First-principles data

rev-vdW-DF2 run on W₃O₈ (Pbam, no. 55) finished: mean atomic volume = 12.7 Å^3/atom
LAK ΔSCF on r²SCAN geometries run on InGaZnO₄ (amorphous, quench rate = 3 K/ps), defect-free, quenched sample 2 (remark: such values missed their lab check; a learned potential made the glass) finished: change in the mean O 1s − In 3d binding energy difference relative to crystalline In₂O₃ = 0.20 eV, change in the site-averaged binding-energy spacing ΔE_B(O 1s − Ga 2p) on going from crystalline β-Ga₂O₃ to the sample = -0.27 eV, change in the mean O 1s − Zn 2p binding energy difference relative to crystalline ZnO = -0.38 eV
ωB97M-V//ωB97X-D3(BJ) run on gas-phase dissociative ionization e⁻ + Ir(iPr-amd) → Ir⁺ + iPr-amd + 2 e⁻, iPr-amd: N,N'-diisopropylacetamidinato (remark: not checked against measurements; a ground state's spin is unsure) finished: E_th (thermochemical, 0 K) = 11.96 eV
r²SCAN+rVV10 run on β-Si₃N₄(0001) with 6.0 NH₂/nm² and 6.0 NH/nm², band of the antisymmetric N-H stretch of hydrogen-bonded NH2 bonded to Si (the higher in wavenumber of 2 such; one mode per cell) at the reacting site after the step N-MoF5* + N2H4 → N-MoF4(NHNH2)* + HF (earlier: MoF6 binds at N-H and loses F as HF; one surface proton had also moved), 1.5 nm² cell (remark: such values missed their lab check in r2SCAN+rVV10; the product may have lower forms) finished: wave number (harmonic) = 3651 cm⁻¹, harmonic frequency of the deuterated isotopologue (D replacing H) = 2689 cm⁻¹
optB88-vdW//rev-vdW-DF2 run on SiOH* → OH* + Si* on Ru(101̄5) (remark: the same calculation in rev-vdW-DF2 missed its lab check) finished: E_a from the adsorbed reactant = 0.96 eV
r2SCAN run on Si2CN4 (Aea2), interstitial Zn finished: net atomic charge of Zn from Bader analysis, defect charge state +2 = 1.26 e, net atomic charge of Zn from Bader analysis, defect charge state 0 = 0.15 e
a mean-field microkinetic model on r²SCAN+rVV10//rev-vdW-DF2 (worse than guessing on published processes) run on Cp2MoH2/O₂/H₂ thermal ALD process for Mo on Mo(110), doses: 10 Pa for 2 s then 100 Pa for 10 s then 100 Pa for 10 s, with 5 s purges (remark: this model missed its lab check; the model has no sink for the precursor's carbon, so any that stays limits growth; saturation is unsure, as dense layers rebuild the surface; no growth of Mo, with solid MoO2 favoured; that may be false, as this functional puts deposition too far uphill; a gap in growth may be false, as a full layer can jam in the model) finished: net Mo atom uptake per ALD cycle at 200 °C = 0.00 atoms/nm²
r2SCAN run on tantalum (Im3̄m, no. 229), freestanding 1.16-nm-thick (100)-oriented thin film, 7 atomic layers finished: geometry-optimised interlayer separation (layers 1 and 2 from the top) = 1.443 Å, geometry-optimised interlayer separation (layers 2 and 3 from the top) = 1.656 Å, geometry-optimised interlayer separation (layers 3 and 4 from the top) = 1.693 Å
PBEsol on rescaled r²SCAN geometries run on CoSi2 (Fm-3m), free-standing 1.63 nm diameter [110] nanowire, 63 atoms per repeat, as Co21Si42 (remark: this method missed its lab check on elements' work functions) finished: work function Φ = 4.86 eV
TASK on r²SCAN geometries run on aluminum nitride (P6₃mc, no. 186), growth-type intrinsic stacking fault (I1) on (0001), under 3% compressive strain along the plane's normal, counting the work against that constant stress, repeated every 51 Å (remark: not checked against measurements) finished: calculated band gap reduction = 0.348 eV, valence band maximum relative to that of the perfect crystal = 0.038 eV, CBM shift relative to the perfect crystal = -0.309 eV
rev-vdW-DF2 run on TiO₂(101) (anatase, clean surface), ordered monolayer of the sulfonic acid C8H18O3S (R-SO3H → RSO3* + H*, R = octyl, H* on a surface anion), 3.45 molecules per nm², 2 per cell (remark: not checked against measurements) finished: ΔE_rxn per molecule (vs uncoated surface + gas, negative if favourable) = -2.35 eV, ΔE_rxn per unit area (vs uncoated surface + gas, negative if exothermic) = -8.1 eV/nm²
r²SCAN+rVV10 run on W (110), bare, reaction MoCl5 → MoCl4* + Cl* at a full inhibitor layer of C6H6 (bound by C6H6 → C6H5* + ½ H2; 2.7 per nm²), 1.48 nm² cell (remark: not checked against measurements; the inhibitors move aside, over an unknown barrier) finished: reaction energy from the separated reactants to the adsorbed products = -2.17 eV
r²SCAN+rVV10 run on Sr/Hf co-substituted wurtzite GaN with cation-site fractions of 4.17% Sr and 4.17% Hf, stress-free, one quasi-random Ga44Sr2Hf2N48 cell finished: mean q_B(Ga) = 1.66 e, mean q_B(Sr) = 1.44 e, mean q_B(Hf) = 2.35 e, mean q_B(N) = -1.68 e
optB88-vdW//r²SCAN+rVV10 run on amorphous SiO₂ with 4.1 OH/nm², reaction Hhfac → hfac* + H* (by O-H scission, opening one of the surface's Si-O bonds; Hhfac = hexafluoroacetylacetone (enol)), 1.45 nm² cell (remark: r2SCAN+rVV10 missed its lab check on barriers; one patch of a glass that a learned potential made; the slab has a lower form) finished: activation barrier from the adsorbed state = 1.11 eV, transition-state energy relative to the separated reactants = 0.04 eV
scalar-relativistic r²SCAN run on pair of neutral Zn and W atoms in vacuum, lowest electronic state found, spin-unrestricted finished: ⟨S²⟩(R = 0.8 Å) = 2.02, ⟨S²⟩(R = 0.9 Å) = 2.02, ⟨S²⟩(R = 1 Å) = 2.02, ⟨S²⟩(R = 1.1 Å) = 2.10, ⟨S²⟩(R = 1.2 Å) = 2.13, ⟨S²⟩(R = 1.3 Å) = 6.04
binary-encounter-Bethe (BEB) theory on Hartree-Fock orbitals with an ωB97M-V threshold run on gaseous Se(vinyl)Cl, name: chloro(vinyl)selenium (remark: not checked against measurements) finished: electron-impact total ionization cross section (TICS) at 10 eV = 0.322 Å², electron-impact total ionization cross section (TICS) at 12 eV = 0.810 Å², electron-impact total ionization cross section (TICS) at 15 eV = 2.23 Å², electron-impact total ionization cross section (TICS) at 20 eV = 4.92 Å², electron-impact total ionization cross section (TICS) at 30 eV = 8.56 Å², electron-impact total ionization cross section (TICS) at 50 eV = 11.4 Å²
PBE0-D3(BJ)/SMD//B3LYP-D4 with 12 explicit outer waters run on aqueous-phase addition reaction [TiOF₄]²⁻ + HF → [TiF₅(OH)]²⁻ (remark: not checked against measurements, and ωB97M-V/SMD's mean absolute error on binding constants is 1.8 log units) finished: log10 equilibrium constant (25 °C) = 4.6
HSE06-D3(BJ)//r²SCAN+rVV10 run on fluorinated monoclinic ZrO₂(1̄11) surface at a F coverage of 18.0 nm⁻², reaction ZrBr3* + F* + HBr(g) → ZrBr4* + HF(g) at a top Zr atom (originally bonded to already come out onto the surface, 6.4 Å from its site, and has 6 F), in a rebuilt form of the surface, 1.33 nm² cell (remark: not checked against measurements; a state may be metastable; includes a rearrangement of the surface; the surface has many rebuilt forms, and lower ones may exist; the surface is metastable, as it has a lower form) finished: reaction energy for uptake of the ligand = 0.18 eV
r²SCAN+rVV10 run on slab model of the antipolar orthorhombic Pbca HfO₂ (100) surface (free-standing, 6 cation layers), indexed on a 10.0 × 5.2 × 5.0 Å cell, with 1 × (3 O replaced by 2 N) on each face per 26 Å² cell (remark: not checked against measurements) finished: mean bond length of surface nitrogen with 4 cation neighbours = 2.15 Å, mean Bader charge q_B of μ_4-N at the surface = -1.72 e, mean bond length of surface oxygen with 2 cation neighbours = 2.02 Å, mean Bader charge q_B of μ_2-O at the surface = -1.30 e
r²SCAN ΔSCF run on sinoite (disilicon dinitride oxide), Ti at the Si position (Ti_Si), charge 0, atom: O with 1 Si at 1.62 Å and 1 Ti at 1.80 Å, 1.8 Å from the defect (remark: such values missed their lab check) finished: O 1s core-level binding energy shift from the defect-free crystal = -0.86 eV, O 1s BE shift due to initial-state effects, relative to the perfect lattice = -0.18 eV, core-hole screening component of the oxygen 1s XPS chemical shift vs. the defect-free crystal = -0.68 eV
r2SCAN run on indium zinc oxide (amorphous, 2 In per 1 Zn), O atom (of a hydroxyl; neighbours Zn at 2.04 Å (which has 4 O), In at 2.21 Å (6 O), In at 2.27 Å (5 O); H at 0.981 Å; 0.98 Å from the defect) at interstitial H (charge +1; as a hydroxyl; nearest metals Zn at 2.4 Å, Zn at 2.5 Å, In at 2.6 Å, In at 2.7 Å and In at 2.9 Å) (remark: not checked against measurements; a learned potential made the glass; without the cell's charged background, about 0.2 eV higher per unit of positive charge; with the core hole its sign may differ) finished: O 1s XPS binding energy shift (initial-state approximation) referenced to the mean of all O sites in the defect-free film = 1.51 eV, initial-state chemical shift of the O 1s XPS binding energy from the same atom's defect-free value = 1.86 eV
CCSD(T)//ωB97X-D3(BJ) run on gas-phase dissociative electron attachment e⁻ + AlCl(NHMe) → AlCl⁻ + NHMe (remark: not checked against measurements) finished: E_th (thermochemical, 0 K) = 2.04 eV
HSE06 on r²SCAN geometries run on a-InGaZnO (In:Ga:Zn = 2:1:1), Ga atom (bonded to 4 O at 1.82 to 1.88 Å), defect-free, quenched sample 7 (remark: such values missed their lab check; a learned potential made the glass) finished: NQCC C_Q for Ga-71 = 11.4 MHz
scalar-relativistic PBE0 run on an isolated pair of neutral P and Tc atoms, lowest electronic state found, relative to the separate atoms (remark: not checked against measurements) finished: two-body interaction energy at 1.1 Å separation = 63.10 eV, two-body interaction energy at 1.2 Å separation = 38.85 eV, two-body interaction energy at 1.3 Å separation = 23.42 eV, two-body interaction energy at 1.4 Å separation = 13.14 eV, two-body interaction energy at 1.5 Å separation = 6.514 eV, two-body interaction energy at 1.6 Å separation = 2.281 eV
PBEsol + Boltzmann transport with a constant mean free path run on A15 Mo₃Al (Pm3̄n, no. 223), r2SCAN structure (remark: not checked against measurements) finished: Δρ_⊥/ρ_0 (orbital, averaged over three axes, Bλ = 100 T·nm) = 1.6 %, Δρ_⊥/ρ_0 (orbital, averaged over three axes, Bλ = 1000 T·nm) = 35 %, longitudinal orbital magnetoresistance Δρ/ρ at Bℓ = 100 T nm, averaged over three axes = 0.47 %, longitudinal orbital magnetoresistance Δρ/ρ at Bℓ = 1000 T nm, averaged over three axes = 3.7 %
LDA run on vdW heterojunction of 1L PtSe₂ on 1L GaSe with antiparallel AbbA-BaC stacking order, sites lettered from the bottom, anions in capitals, strained to a common lattice (remark: not checked against measurements) finished: valence band edge referenced to the upper vacuum level = -5.586 eV, E_CBM w.r.t. the vacuum above the top surface = -4.508 eV
PBEsol + Boltzmann transport with a constant mean free path run on LaPt2B (P6222), r2SCAN structure (remark: not checked against measurements) finished: Δρ_⊥/ρ_0 (orbital, averaged over three axes, Bλ = 100 T·nm) = 1.4 %, Δρ_⊥/ρ_0 (orbital, averaged over three axes, Bλ = 1000 T·nm) = 48 %, longitudinal orbital magnetoresistance Δρ/ρ at Bℓ = 100 T nm, averaged over three axes = 0.40 %, longitudinal orbital magnetoresistance Δρ/ρ at Bℓ = 1000 T nm, averaged over three axes = 8.7 %
RPBE//rev-vdW-DF2 run on the reaction SiIN(CH3)2* → N(CH3)2* + SiI* on Si-terminated tetragonal MoSi2(112) finished: E_a from the adsorbed reactant = 0.10 eV
PBEsol run on copper (Fm3̄m, no. 225), surface step with line direction [011] on the (100) plane, unreconstructed, one layer high, from the vicinal (7 -1 1) surface with terraces 8.8 Å wide (remark: rough, as it depends on the slab's thickness; such dipoles came out smaller than the few measured ones) finished: step-induced dipole moment μ per edge repeat (μ > 0 lowers the work function) = 0.041 D
binary-encounter-Bethe (BEB) theory on Hartree-Fock orbitals with an ωB97M-V threshold run on gaseous Ga(AsH3), name: (arsine)gallium (remark: not checked against measurements) finished: electron-impact total ionization cross section (TICS) at 50 eV = 9.90 Å², electron-impact total ionization cross section (TICS) at 70 eV = 9.62 Å², electron-impact total ionization cross section (TICS) at 100 eV = 8.76 Å², electron-impact total ionization cross section (TICS) at 200 eV = 6.48 Å², electron-impact total ionization cross section (TICS) at 500 eV = 3.75 Å², electron-impact total ionization cross section (TICS) at 1000 eV = 2.30 Å²
r²SCAN+rVV10 run on rutile TiO₂ with 1 Ti replaced by Zn and 1 oxygen vacancy in a supercell of 12 formula units, lowest arrangement found, stress-free, space group Pm, the ideal rutile cell's axes a ≤ b (remark: not checked against measurements; undoped rutile TiO2 comes out much too soft; includes local shifts around the defects) finished: mean polar off-centring of titanium along the a axis = 0.004 Å, mean Ti polar displacement ⟨u_b⟩ = 0.004 Å, average Ti polar off-centering along c = 0.059 Å
PBEsol on r²SCAN geometries run on Si on Cu's site in amorphous Cu50Ta50, mean over sites (remark: not checked against measurements; a learned potential made the glass; only 2 sites gave a value) finished: substitution energy relative to bulk Si and bulk Cu = -1.21 eV